## diamond (C)
a calculation of effective masses (r2SCAN on HSE06's structure, without spin-orbit coupling) results
electron effective mass for density of states calculations: 1.63 m_e
hole density-of-states effective mass: 1.25 m_e
mean hole effective mass m_h*: 0.42 m_e
minimum CB to CB+1 separation ΔE_min around the CBM: 1.86 eV
effective electron mass m_n* in the direction of lowest mass: 0.39 m_e
maximum directional electron effective mass: 0.39 m_e
lab value: hole mass = 1.1 m_e (diamond, 300 K), electron mass = 0.386 m_e (diamond, single crystal, conductivity, time-resolved cyclotron resonance)

## BaZnCl4 in Pnna
a calculation of effective masses (r2SCAN on HSE06's structure, without spin-orbit coupling) results
electron effective mass for density of states calculations: 0.52 m_e
hole density-of-states effective mass: 5.35 m_e
mean hole effective mass m_h*: 5.61 m_e
minimum CB to CB+1 separation ΔE_min around the CBM: 0.55 eV
effective electron mass m_n* in the direction of lowest mass: 0.46 m_e
maximum directional electron effective mass: 0.62 m_e

## greenockite (CdS)
a calculation of effective masses (r2SCAN on HSE06's structure, without spin-orbit coupling) results
electron effective mass for density of states calculations: 0.16 m_e
hole density-of-states effective mass: 2.00 m_e
mean hole effective mass m_h*: 1.26 m_e
minimum CB to CB+1 separation ΔE_min around the CBM: 1.50 eV
effective electron mass m_n* in the direction of lowest mass: 0.16 m_e
maximum directional electron effective mass: 0.17 m_e
lab value: hole mass = 0.8 m_e (wurtzite), electron mass = 0.21 m_e (average weighted mass)

## zinc blende MgSe in F4̄3m, no. 216
a calculation of effective masses (r2SCAN on HSE06's structure, without spin-orbit coupling) results
electron effective mass for density of states calculations: 0.22 m_e
hole density-of-states effective mass: 4.95 m_e
mean hole effective mass m_h*: 1.32 m_e
minimum CB to CB+1 separation ΔE_min around the CBM: 4.30 eV
effective electron mass m_n* in the direction of lowest mass: 0.22 m_e
maximum directional electron effective mass: 0.22 m_e

## OsBi₁₂O₂₀ in I23, no. 197
r²SCAN results
electron effective mass for density of states calculations: 3.27 m_e
hole density-of-states effective mass: 7.61 m_e
minimum CB to CB+1 separation ΔE_min around the CBM: 0.00 eV
effective electron mass m_n* in the direction of lowest mass: 1.14 m_e
maximum directional electron effective mass: 1.14 m_e
splitting between the spin-up and spin-down conduction band minima: 0.00 eV

## AlGaO₃ in Pna2₁, no. 33
a calculation of effective masses (r2SCAN on HSE06's structure, without spin-orbit coupling) results
electron effective mass for density of states calculations: 0.34 m_e
hole density-of-states effective mass: 12.80 m_e
mean hole effective mass m_h*: 12.09 m_e
minimum CB to CB+1 separation ΔE_min around the CBM: 2.16 eV
effective electron mass m_n* in the direction of lowest mass: 0.34 m_e
maximum directional electron effective mass: 0.34 m_e

## zircon VScO₄
a calculation of effective masses (r2SCAN on HSE06's structure, without spin-orbit coupling) results
electron effective mass for density of states calculations: 1.12 m_e
hole density-of-states effective mass: 4.35 m_e
mean hole effective mass m_h*: 3.68 m_e
minimum CB to CB+1 separation ΔE_min around the CBM: 0.78 eV
effective electron mass m_n* in the direction of lowest mass: 0.90 m_e
maximum directional electron effective mass: 1.30 m_e

## SnCa₃Te₄ in R3̄m, no. 166
r2SCAN+rVV10, without spin-orbit coupling, at 300 K results
electron effective mass for density of states calculations: 1.18 m_e
hole density-of-states effective mass: 0.60 m_e

## zinc blende BePo
r²SCAN results
electron effective mass for density of states calculations: 0.94 m_e
hole density-of-states effective mass: 1.23 m_e
minimum CB to CB+1 separation ΔE_min around the CBM: 0.85 eV
effective electron mass m_n* in the direction of lowest mass: 0.37 m_e
maximum directional electron effective mass: 0.37 m_e
splitting between the spin-up and spin-down conduction band minima: 0.00 eV

## Zr₂Lu₂O₇ in C2/m, no. 12
r²SCAN results
electron effective mass for density of states calculations: 0.51 m_e
hole density-of-states effective mass: 3.45 m_e
minimum CB to CB+1 separation ΔE_min around the CBM: 0.61 eV
effective electron mass m_n* in the direction of lowest mass: 0.47 m_e
maximum directional electron effective mass: 0.56 m_e
splitting between the spin-up and spin-down conduction band minima: 0.00 eV

## VCdO₃Cl in Pnma, no. 62
r2SCAN+rVV10 results
electron effective mass for density of states calculations: 15.31 m_e
hole density-of-states effective mass: 11.44 m_e
minimum CB to CB+1 separation ΔE_min around the CBM: 0.00 eV
effective electron mass m_n* in the direction of lowest mass: 3.93 m_e
splitting between the spin-up and spin-down conduction band minima: 0.00 eV
energy of the next band above the CBM at the same k-point, relative to the CBM: 0.00 eV

## Sr₃GeO₅ in I4cm, no. 108
r2SCAN+rVV10 results
electron effective mass for density of states calculations: 0.41 m_e
hole density-of-states effective mass: 11.30 m_e
minimum CB to CB+1 separation ΔE_min around the CBM: 1.56 eV
effective electron mass m_n* in the direction of lowest mass: 0.39 m_e
maximum directional electron effective mass: 0.44 m_e
splitting between the spin-up and spin-down conduction band minima: 0.00 eV

## zircon-type ScAsO₄ in I4₁/amd, no. 141
a calculation of effective masses (r2SCAN on HSE06's structure, without spin-orbit coupling) results
electron effective mass for density of states calculations: 0.59 m_e
hole density-of-states effective mass: 4.09 m_e
mean hole effective mass m_h*: 2.71 m_e
minimum CB to CB+1 separation ΔE_min around the CBM: 0.76 eV
effective electron mass m_n* in the direction of lowest mass: 0.59 m_e
maximum directional electron effective mass: 0.63 m_e

## MoSr₃O₆ in R3̄, no. 148
a calculation of effective masses (r2SCAN on HSE06's structure, without spin-orbit coupling) results
electron effective mass for density of states calculations: 3.72 m_e
hole density-of-states effective mass: 14.92 m_e
mean hole effective mass m_h*: 6.01 m_e
minimum CB to CB+1 separation ΔE_min around the CBM: 0.09 eV
effective electron mass m_n* in the direction of lowest mass: 1.76 m_e
maximum directional electron effective mass: 2.19 m_e

## Bi₂SrO₆ in P3̄1m, no. 162
r2SCAN, without spin-orbit coupling, at 300 K results
electron effective mass for density of states calculations: 0.43 m_e
hole density-of-states effective mass: 8.60 m_e

## Zn3BeSe4 in P-43m
a calculation of effective masses (r2SCAN on HSE06's structure, without spin-orbit coupling) results
electron effective mass for density of states calculations: 0.16 m_e
hole density-of-states effective mass: 2.55 m_e
mean hole effective mass m_h*: 0.76 m_e
minimum CB to CB+1 separation ΔE_min around the CBM: 0.88 eV
effective electron mass m_n* in the direction of lowest mass: 0.17 m_e
maximum directional electron effective mass: 0.17 m_e

## K₃I₂Br in P3̄m1, no. 164
r²SCAN results
electron effective mass for density of states calculations: 0.37 m_e
hole density-of-states effective mass: 4.47 m_e
minimum CB to CB+1 separation ΔE_min around the CBM: 1.20 eV
effective electron mass m_n* in the direction of lowest mass: 0.37 m_e
maximum directional electron effective mass: 0.38 m_e
splitting between the spin-up and spin-down conduction band minima: 0.00 eV

## tetragonal GeO₂
a calculation of effective masses (r2SCAN on HSE06's structure, without spin-orbit coupling) results
electron effective mass for density of states calculations: 0.27 m_e
hole density-of-states effective mass: 1.37 m_e
mean hole effective mass m_h*: 1.39 m_e
minimum CB to CB+1 separation ΔE_min around the CBM: 4.04 eV
effective electron mass m_n* in the direction of lowest mass: 0.24 m_e
maximum directional electron effective mass: 0.30 m_e

## TiZnF₆ in R3̄, no. 148
r2SCAN+U+rVV10, without spin-orbit coupling, at 300 K results
electron effective mass for density of states calculations: 22.26 m_e
hole density-of-states effective mass: 11.12 m_e

## V2O5 in Pnma
r2SCAN+rVV10 results
electron effective mass for density of states calculations: 4.94 m_e
hole density-of-states effective mass: 9.41 m_e
minimum CB to CB+1 separation ΔE_min around the CBM: 0.00 eV
effective electron mass m_n* in the direction of lowest mass: 1.87 m_e
maximum directional electron effective mass: 32.82 m_e
splitting between the spin-up and spin-down conduction band minima: 0.00 eV

## RuBi₁₂O₂₀ in I23, no. 197
r²SCAN results
electron effective mass for density of states calculations: 2.69 m_e
hole density-of-states effective mass: 11.30 m_e
minimum CB to CB+1 separation ΔE_min around the CBM: 0.00 eV
effective electron mass m_n* in the direction of lowest mass: 1.01 m_e
maximum directional electron effective mass: 1.01 m_e
splitting between the spin-up and spin-down conduction band minima: 0.00 eV

## AlInCu₂Se₄ in I4̄, no. 82
r2SCAN+rVV10 results
electron effective mass for density of states calculations: 0.11 m_e
hole density-of-states effective mass: 2.46 m_e
minimum CB to CB+1 separation ΔE_min around the CBM: 1.41 eV
effective electron mass m_n* in the direction of lowest mass: 0.11 m_e
maximum directional electron effective mass: 0.13 m_e
splitting between the spin-up and spin-down conduction band minima: 0.00 eV

## In₂ScCl₅ in C2/c, no. 15
r2SCAN+rVV10 results
electron effective mass for density of states calculations: 3.43 m_e
hole density-of-states effective mass: 3.28 m_e
minimum CB to CB+1 separation ΔE_min around the CBM: 0.07 eV
effective electron mass m_n* in the direction of lowest mass: 1.25 m_e
maximum directional electron effective mass: 18.19 m_e
splitting between the spin-up and spin-down conduction band minima: 0.00 eV

## wurtzite LiBr
a calculation of effective masses (r2SCAN on HSE06's structure, without spin-orbit coupling) results
electron effective mass for density of states calculations: 0.42 m_e
hole density-of-states effective mass: 2.52 m_e
mean hole effective mass m_h*: 2.01 m_e
minimum CB to CB+1 separation ΔE_min around the CBM: 1.90 eV
effective electron mass m_n* in the direction of lowest mass: 0.42 m_e
maximum directional electron effective mass: 0.42 m_e

## CdGeN2 in Pna21
r2SCAN+rVV10 results
electron effective mass for density of states calculations: 0.16 m_e
hole density-of-states effective mass: 5.01 m_e
minimum CB to CB+1 separation ΔE_min around the CBM: 2.94 eV
effective electron mass m_n* in the direction of lowest mass: 0.16 m_e
maximum directional electron effective mass: 0.17 m_e
splitting between the spin-up and spin-down conduction band minima: 0.00 eV

## cubic GaSb
a calculation of effective masses (r2SCAN on HSE06's structure, without spin-orbit coupling) results
electron effective mass for density of states calculations: 0.03 m_e
hole density-of-states effective mass: 0.94 m_e
mean hole effective mass m_h*: 0.28 m_e
minimum CB to CB+1 separation ΔE_min around the CBM: 2.48 eV
effective electron mass m_n* in the direction of lowest mass: 0.03 m_e
maximum directional electron effective mass: 0.03 m_e
lab value: hole mass = 0.06 m_e (smallest effective mass), electron mass = 0.042 m_e (cubic (Td), single crystal)

## BiNaO₃ in Pnma, no. 62
r²SCAN results
electron effective mass for density of states calculations: 0.69 m_e
hole density-of-states effective mass: 10.28 m_e
minimum CB to CB+1 separation ΔE_min around the CBM: 1.53 eV
effective electron mass m_n* in the direction of lowest mass: 0.63 m_e
maximum directional electron effective mass: 0.84 m_e
splitting between the spin-up and spin-down conduction band minima: 0.00 eV

## BiNaCs₂Cl₆ in Fm3̄m, no. 225
r2SCAN+rVV10 results
electron effective mass for density of states calculations: 1.75 m_e
hole density-of-states effective mass: 8.86 m_e
minimum CB to CB+1 separation ΔE_min around the CBM: 0.62 eV
effective electron mass m_n* in the direction of lowest mass: 0.66 m_e
maximum directional electron effective mass: 0.66 m_e
splitting between the spin-up and spin-down conduction band minima: 0.00 eV